With rev-vdW-DF2//r²SCAN+rVV10, we obtain for the reaction Al* + 3 F* + 3 Hacac(g) → Al(acac)3(g) + 3 HF(g) at the added Al atom (originally bonded to 5 F) on AlF₃/α-AlF₃(011̄2) with one AlF₃ unit added (1.92 nm² cell) (remark: r2SCAN+rVV10 missed its lab check on which materials etch) an energy change of the overall reaction per etched atom of 1.95 eV.